First-principles data

When Cu₂Bi₂HfO₄SeS (Cmcm) is calculated with hybrid DFT (HSE06), the theoretical band gap is 1.3 eV. When Fe₅WSi₄ (P4/mmm) is calculated with MACE-MPA-0 (machine-learned potential), the lowest optical phonon at the zone centre (negative if imaginary) is 69.71 cm⁻¹. We ran WC on RbSbTe₂(112̄0) (R3m) (4.4 Å film) (remark: doubtful: it includes the strain energy of another functional's geometry) and found that its surface energy is 0.2 J/m². When Ti₅Sb₃ (P6₃/mcm) is calculated with DFT (r2SCAN), the density of states within about 0.4 eV of the Fermi level is 0.752 states/eV per atom, the spin polarisation near the Fermi level is 13.18 % and the largest spin moment on one atom is 0.526 μB. We ran MS-B86bl on Li₂InSbSe₄ (I4̄m2) and found that its volume is 23 Å³ per atom. We ran hybrid DFT (HSE06) on P substituting for O in pyrite-type SnO2 (Pa-3) (1 in 16) (remark: doubtful: it includes the strain energy of another functional's geometry) and found that its substitution energy is 6.1 eV. When ordered CdS₀.₂Te₀.₈ (I4/m) is calculated with OFR2, the density of states within about 0.4 eV of the Fermi level is 0.355 states/eV per atom. We ran v2-sregTM on neutral V_P (site 4 of 6) in InAl₂P₃ (P3m1) (48-atom cell) (remark: doubtful: the moment doesn't fit the electron count, so bands are partly filled on this k-mesh) and found that its theoretical gap between filled and empty levels is 0.000 eV. We ran DFT (r2SCAN) on Cr substituting for Zn in LiNbO3-type ZnTiO3 (R3c) (1 in 8) and found that its largest spin moment on one atom is 2.629 μB. When a freestanding sheet of W₄MoS₆Te₄ (Cm) (1 layer) is calculated with DFT (LDA) (remark: doubtful), the ionization energy is 5.1 eV. We ran DFT-PBEsol on a freestanding sheet of Zr₂NbSe₆ and found that its work function is 5.1 eV. When a neutral Pt vacancy (5-fold site) in Y2MnPt3Al4 (P-4m2) (30-atom cell, from the pure elements) is calculated with vdW-DF2 (remark: doubtful: it includes the strain energy of another functional's geometry), the formation energy is 2.9 eV. We ran DFT (LDA) on MnGa₂O₄(110) (C2/m) (14.3 Å film) (remark: not the ground state; doubtful: it includes the strain energy of another functional's geometry) and found that its surface energy is 1.2 J/m². When a (100) thin film of EuTiO₃Cl (about 9 Å thick, with S for the outermost O) is calculated with hybrid DFT (HSE06), the magnetic moment is 1.0 μB per atom. When Ga₆PAs₅ (C2) is calculated with DFT (LDA), the hole mass (harmonic mean over directions) is 0.063 m_e. When Nb4Cr3 (P6/mmm) is calculated with PET-OMat-S (machine-learned potential), the elastic constant C44 is 69.72 GPa, the highest zone-centre vibration of the computed cell is 306.1 cm⁻¹, the Poisson's ratio (Hill average) is 0.334, the longitudinal speed of sound in a polycrystal is 6.226 km/s, the transverse speed of sound in a polycrystal is 3.108 km/s and the elastic Debye temperature is 415.3 K. We ran DFT-PBEsol on Pd₄Au₄Ag(100) (I4/mmm) (4.2 Å film) and found that its theoretical band gap is 0.0 eV. When Y₃Rh₂Zn₃ (P6̄2m) is calculated with PET-OMAD-S (machine-learned potential), the volume is 20 Å³ per atom. When Mg2CdHgSe4 (I-4) is calculated with DFT (r2SCAN), the bulk modulus is 50 GPa. We ran v2-sregTM on Fe₂MnGeN (I4/mcm) and found that its magnetic moment is 0.4 μB per atom. We ran DFT (r2SCAN) on Sc_Cu in CuBC₄N₄ (P4̄3m) (1 in 4) and found that its lattice constant a is 5.449 Å, its mean distance from the doped site to its 4 nearest neighbours is 2.125 Å and its change in volume per atom is 3.596 %. When CuGeNO(010) (Pmc2₁) (13.5 Å film) is calculated with hybrid DFT (HSE06), the surface energy is 1.4 J/m². When La₂BiTe (I4₁/amd) is calculated with PET-MAD-S 1.6 (machine-learned potential), the formation energy is -1.6 eV per atom. We ran SCAN+rVV10 on Zn₈CdSe₉ (Cm) (middle pair) (remark: doubtful: it includes the strain energy of another functional's geometry) and found that its interaction energy of the pair (negative for attraction) is -0.053 eV. We ran WC on a (110) thin film of WRh (about 8 Å thick ({100} on the underlying cubic axes)) and found that its theoretical band gap is 0.0 eV. We ran DFT-PBEsol on CuMoO₄-III(010) (9.7 Å film) (remark: not the ground state) and found that its surface energy is 0.8 J/m². We ran WC on HfTiPt₃Ni₃ (Fmmm) (remark: doubtful: the average over energy may be far from the value at the Fermi level itself, and can even change the other way) and found that its density of states within about 0.4 eV of the Fermi level is 0.514 states/eV per atom. When Ni_Ge (6-fold site) in CaGe₂O₅ (Pbam) (1 in 8) is calculated with DFT-PBEsol (remark: doubtful), the theoretical widest gap near the Fermi level is 1.300 eV. We ran HISS+SOC on TlGeF₂Br (P2₁/m) and found that its theoretical band gap is 3.8 eV. We ran DFT-PBEsol on the (110) surface of CaMgLaAg (P4mm) (10.6 Å film) and found that its surface energy is 0.8 J/m². When Pt₁₂HfIn₇ (P6̄m2) (close pair) is calculated with r2SCAN-L, the density of states within about 0.4 eV of the Fermi level is 0.264 states/eV per atom. We ran SevenNet-l3i5 (machine-learned potential) on neutral Fᵢ in Mg₂HgZnS₄ (P3m1) (32-atom cell, from the pure elements) and found that its formation energy is -2.8 eV.